Computed values

When copper molybdate (No. 63) (+2.4% strain applied along the [100] axis) is calculated with r2SCAN, the magnetic moment is 0.2 μB/atom. We ran EAM (force field) on Ti2Al3Pt3 (R-3m) and found that its shear modulus (Hill average) is 36.46 GPa, its Young's modulus (Hill average) is 100.1 GPa, its elastic constant C11 is 210.0 GPa, its elastic constant C12 is 122.9 GPa, its elastic constant C13 is 95.27 GPa and its elastic constant C33 is 159.0 GPa. We ran rMS-RPBEl on ordered FePt2Se0.5S1.5 (No. 8) and found that its density of states within about 0.2 eV of the Fermi level is 0.516 states/eV per atom. We ran MACE-MPA-0 (machine-learned potential) on La2TbAg (No. 123) and found that its formation energy is -0.1 eV/atom. We ran r2SCAN on ordered HgBeS1.5Te0.5 (No. 8) and found that its onset of strong absorption (10 per μm) is 2.550 eV, its reflectance at 589 nm is 26.29 %, its refractive index at 589 nm is 3.080, its extinction coefficient at 589 nm is 0.260, its refractive index at 193 nm is 2.332 and its extinction coefficient at 193 nm is 1.852. We ran PBEsol on Ti4CuAl (P4/mmm) (-1.5% biaxial strain in the (110) plane) and found that its density of states within about 0.2 eV of the Fermi level is 0.919 states/eV per atom, its energy relative to the unstrained cell is 3.898 meV/atom and its mean in-plane stress, positive in tension is -2.485 GPa. When CaPtN (No. 131) is calculated with r2SCAN, the formation energy is -0.9 eV/atom. When Ga5N2P2As (C2) (C2 order) is calculated with PET-OMat-S+D3(BJ) (machine-learned potential), the longitudinal speed of sound in a polycrystal is 5.876 km/s, the transverse speed of sound in a polycrystal is 3.314 km/s and the elastic Debye temperature is 429.3 K.